Calculated properties

formula  space group  system  method  remark  result
LaCu  P63/mmc, hexagonal  -  MS-PBEl  -  D(E) averaged from about 0.2 eV below to about 0.2 eV above E_F 1.226 states/eV per atom; average Fermi velocity 3.179 10⁵ m/s
Mg2CoZn2Cu  C2/m, monoclinic  -  r²SCAN  -  D(E) averaged from about 0.2 eV below to about 0.2 eV above E_F 0.406 states/eV per atom
SbSO  I4/mmm, tetragonal  +1% uniaxial strain along [110]  GGA-PBEsol  -  D(E) averaged from about 0.2 eV below to about 0.2 eV above E_F 0.108 states/eV per atom; E_strain 1.077 meV atom⁻¹; σ_uniaxial (tensile > 0) 1.906 GPa
Zr2AgAl3  R-3m, rhombohedral  -  HSE06  -  D(E) averaged from about 0.2 eV below to about 0.2 eV above E_F 0.574 states/eV per atom; VRH shear modulus G 86.26 GPa; isotropic Young's modulus in the Voigt–Reuss–Hill (VRH) scheme 209.2 GPa; elastic tensor component C11 237.4 GPa; elastic tensor component C12 56.78 GPa; elastic tensor component C13 64.70 GPa
In2NAs  Pmc21, orthorhombic  -  WC  -  D(E) averaged from about 0.2 eV below to about 0.2 eV above E_F 0.071 states/eV per atom
TaNbMo8  Cmmm, orthorhombic  +1% biaxial strain in the (001) plane  r2SCAN+SOC  doubtful  D(E) averaged from about 0.2 eV below to about 0.2 eV above E_F 0.455 states/eV per atom
rock-salt gallium arsenide  -  -  LDA  -  D(E) averaged from about 0.2 eV below to about 0.2 eV above E_F 0.533 states/eV per atom; average Fermi velocity 9.760 10⁵ m/s; total energy per atom referenced to the zinc-blende (B3) structure 253.6 meV atom⁻¹
Ru3ZnSi2  P4/mmm, tetragonal  -  GGA-PBEsol  -  D(E) averaged from about 0.2 eV below to about 0.2 eV above E_F 0.630 states/eV per atom; VRH shear modulus G 106.9 GPa; isotropic Young's modulus in the Voigt–Reuss–Hill (VRH) scheme 279.5 GPa; elastic tensor component C11 417.1 GPa; elastic tensor component C12 176.6 GPa; elastic tensor component C13 158.8 GPa
La2Rh4NiPdB2  I4/mmm, tetragonal  -1.5% uniaxial strain along [001]  r2SCAN+rVV10+SOC  -  D(E) averaged from about 0.2 eV below to about 0.2 eV above E_F 0.140 states/eV per atom; E_strain 2.439 meV atom⁻¹; σ_uniaxial (tensile > 0) -3.496 GPa
Ca2AsSb2  Immm  -  HSE06  -  D(E) averaged from about 0.2 eV below to about 0.2 eV above E_F 0.197 states/eV per atom
CaCuRuSi2  I-4m2, tetragonal  -  WC  -  D(E) averaged from about 0.2 eV below to about 0.2 eV above E_F 0.552 states/eV per atom
Cr2Pt3  I4/mmm, tetragonal  on the lattice of V2Pt3  r²SCAN  -  D(E) averaged from about 0.2 eV below to about 0.2 eV above E_F 1.096 states/eV per atom; spin polarization around the Fermi energy 56.61 %; highest spin moment of any atom 2.908 Bohr magnetons
MoV  Pm-3m, cubic  -  GGA-PBEsol  -  D(E) averaged from about 0.2 eV below to about 0.2 eV above E_F 0.657 states/eV per atom; average Fermi velocity 6.909 10⁵ m/s; VRH shear modulus G 76.57 GPa; isotropic Young's modulus in the Voigt–Reuss–Hill (VRH) scheme 207.9 GPa; elastic tensor component C11 412.1 GPa; elastic tensor component C12 160.0 GPa
Mg2TaPt3  P4/mmm  -  GGA-PBEsol  -  D(E) averaged from about 0.2 eV below to about 0.2 eV above E_F 0.407 states/eV per atom; VRH shear modulus G 84.11 GPa; isotropic Young's modulus in the Voigt–Reuss–Hill (VRH) scheme 215.2 GPa; elastic tensor component C11 308.3 GPa; elastic tensor component C12 77.84 GPa; elastic tensor component C13 121.0 GPa
Mn2Co3Al  Cmmm, orthorhombic  -  AM05  -  D(E) averaged from about 0.2 eV below to about 0.2 eV above E_F 0.494 states/eV per atom; spin polarization around the Fermi energy 85.38 %; highest spin moment of any atom 2.699 Bohr magnetons
TaMo5  Cmmm, orthorhombic  -  optPBE-vdW  -  D(E) averaged from about 0.2 eV below to about 0.2 eV above E_F 0.532 states/eV per atom
MoCu4Al3  P4/mmm, tetragonal  on the lattice of MoRu4Al3  mTASK  -  D(E) averaged from about 0.2 eV below to about 0.2 eV above E_F 0.349 states/eV per atom; spin polarization around the Fermi energy 24.73 %; highest spin moment of any atom 1.652 Bohr magnetons
MgAl3  Pm-3m, cubic  on the lattice of MgGa3  HSE06  -  D(E) averaged from about 0.2 eV below to about 0.2 eV above E_F 0.282 states/eV per atom
LaCuAuGe2  I-4m2  -  GGA-PBEsol  -  D(E) averaged from about 0.2 eV below to about 0.2 eV above E_F 0.267 states/eV per atom; VRH shear modulus G 42.06 GPa; isotropic Young's modulus in the Voigt–Reuss–Hill (VRH) scheme 111.5 GPa; elastic tensor component C11 174.2 GPa; elastic tensor component C12 54.09 GPa; elastic tensor component C13 82.74 GPa
ThSi2-type YSi2  I41/amd  +1% biaxial strain in the (001) plane  HSE06  -  D(E) averaged from about 0.2 eV below to about 0.2 eV above E_F 0.323 states/eV per atom; E_strain 1.388 meV atom⁻¹; mean biaxial stress (tension positive) 0.448 GPa
InB4P3As2  I-4m2, tetragonal  -  vdW-DF3-opt1  -  D(E) averaged from about 0.2 eV below to about 0.2 eV above E_F 0.261 states/eV per atom
CdAgBi  P63mc, hexagonal  -  HISS  -  D(E) averaged from about 0.2 eV below to about 0.2 eV above E_F 0.282 states/eV per atom
Hf3Fe2Ni  P4/mmm  +2% uniaxial strain along [100]  HSE06  -  D(E) averaged from about 0.2 eV below to about 0.2 eV above E_F 0.593 states/eV per atom; E_strain 4.022 meV atom⁻¹; σ_uniaxial (tensile > 0) 4.255 GPa
SrCuO2  Cmcm  at 5 GPa  GGA-PBEsol  -  D(E) averaged from about 0.2 eV below to about 0.2 eV above E_F 0.167 states/eV per atom
TaAl  Cmmm, orthorhombic  -  LDA  -  D(E) averaged from about 0.2 eV below to about 0.2 eV above E_F 0.351 states/eV per atom; average Fermi velocity 5.775 10⁵ m/s
SnSi3Ge4  P3m1, trigonal  -  r2SCAN+SOC  -  D(E) averaged from about 0.2 eV below to about 0.2 eV above E_F 0.067 states/eV per atom
Pt3Au2Cu  P-3m1  -0.5% uniaxial strain along [1-100]  LDA  -  D(E) averaged from about 0.2 eV below to about 0.2 eV above E_F 0.554 states/eV per atom
Rh5Cd  P4/mmm, tetragonal  +1.2% uniaxial strain along [110]  HSEsol  -  D(E) averaged from about 0.2 eV below to about 0.2 eV above E_F 0.868 states/eV per atom; E_strain 1.600 meV atom⁻¹; σ_uniaxial (tensile > 0) 3.136 GPa
Hf3TiBi2P2  P3m1  -  WC  -  D(E) averaged from about 0.2 eV below to about 0.2 eV above E_F 0.299 states/eV per atom
AgIn2BiS2  I-4m2, tetragonal  -  rMGGAC  -  D(E) averaged from about 0.2 eV below to about 0.2 eV above E_F 0.107 states/eV per atom
In2AsSb  P4/nmm, tetragonal  -  HSE06  -  D(E) averaged from about 0.2 eV below to about 0.2 eV above E_F 0.303 states/eV per atom
LaCoSi2  Cmcm  -  r²SCAN  -  D(E) averaged from about 0.2 eV below to about 0.2 eV above E_F 0.479 states/eV per atom; spin polarization around the Fermi energy 13.20 %; highest spin moment of any atom 0.822 Bohr magnetons